Simulation summary

crystal & symmetry & system & method & remark & result \\
\hline
Ru3Si7 & Im-3m & wavelength: 555, thickness: 200 & PBEsol, for the best-conducting or the mean polarisation & above a zero of ε1 at 0.86 eV that is too damped to count & first plasmon energy E$_p$ (best-conducting or mean polarisation) 20.38 eV \\
trigonal BiAlTeO$_6$ & P$\bar{3}$1c & - & r²SCAN+rVV10 with the gap of HSE06, with independent particles & - & imaginary refractive index k of the film at 633 nm 0.00; n (film, λ = 633 nm) 2.10 \\
LiTbO2 & Pnma & - & r²SCAN & - & G 63 GPa; Young's modulus E 161 GPa \\
orthorhombic V$_5$GaC$_2$ (001) surface & Immm & - & r²SCAN+rVV10 & - & WF 4.60 eV \\
orthorhombic Ba$_2$YInSe$_5$ & Cmc2$_1$ & temperature: 300 & HSE & - & HSE06 lattice thermal conductivity κ$_{lat}$ in the c direction at room temperature from the phonon Boltzmann equation 0.99 W/(m·K) \\
orthorhombic MgAu$_2$ & Pnma & - & r²SCAN+rVV10 & - & bulk modulus B 119 GPa \\
monoclinic LaTaN$_3$ (100) surface & C2/m & - & r²SCAN & - & γ$_{surf}$ 0.98 J m-2 \\
rhombohedral Ni$_2$Mn$_3$O$_8$ & R$\bar{3}$m & temperature: 300 & HSE & without scattering by spins & κ$_L$ along the highest-κ$_L$ direction (BTE, HSE06, 300 K) 21.19 W/(m·K); mean lattice contribution to the thermal conductivity at room temperature with all elements monoisotopic (Boltzmann equation, HSE06) 16.97 W/(m·K); 300 K lattice thermal conductivity (LTC) along a from the Peierls–Boltzmann equation using HSE06 21.19 W/(m·K); lattice thermal conductivity κ$_b$ at room temperature from HSE06 BTE calculations 21.19 W/(m·K); HSE06 lattice thermal conductivity κ$_{lat}$ in the c direction at room temperature from the phonon Boltzmann equation 7.89 W/(m·K) \\
Ni19Ge12 & C2 & - & r²SCAN & - & D$_{calc}$ 8.63 g/cc; ΔE vs. competing phases 1 meV atom⁻¹; cohesive energy 4.62 eV/atom; Fermi-level density of states 0.57 per eV per atom \\
LiCuIn2Te4 & I-4 & - & r²SCAN+rVV10 & - & formation enthalpy -0.53 eV/atom \\
orthorhombic Ti$_2$Sn$_3$O$_{10}$ & Cmm2 & - & r²SCAN+rVV10 & - & bulk modulus B 223 GPa \\
NbMoGaC & P-3m1 & - & r²SCAN & - & D$_{calc}$ 8.12 g/cc; ΔE vs. competing phases 52 meV atom⁻¹; cohesive energy 6.00 eV/atom; Fermi-level density of states 0.46 per eV per atom \\
Dy$_{2}$PbTe$_{4}$ & P2/m & - & r²SCAN & - & mean atomic volume 35.9 Å3/atom \\
monoclinic AgCdAlTe$_3$ & Cm & - & HSE & - & calculated smallest valence-to-conduction band separation at the same k-point 1.30 eV; calculated energy gap including spin-orbit interaction 1.17 eV \\
Na2WO4 & Fd-3m & (100) surface & r²SCAN & may be polar & γ$_{surf}$ 1.40 J m-2 \\
CaMg(AsO4)(OH) & P212121 & temperature: 300, mass of: Mg, mass: 65.4 & Boltzmann equation in the hybrid HSE06, with Mg's mass set to 65.4 & - & proportion of lattice thermal conductivity due to interband phonon tunnelling at room temperature (Boltzmann transport, HSE06, modified mass for one element) 20.48 %; relative contribution of four-phonon processes to the scattering of heat-carrying modes at room temperature, from the HSE06 Boltzmann transport equation with the atomic mass of one element modified 8.1 %; κ$_L$-weighted median phonon MFP at room temperature (HSE06 BTE, one element's atomic mass modified) 16.0 nm; a-axis lattice thermal conductivity at room temperature (BTE, HSE06, atomic mass of one element modified) 2.42 W/(m·K); κ$_{ph}$,b (300 K, HSE06 BTE, modified mass for one atomic species) 2.14 W/(m·K); c-axis lattice thermal conductivity κ$_l$ at room temperature from Boltzmann transport with the HSE06 hybrid functional and a modified mass for one element 2.72 W/(m·K) \\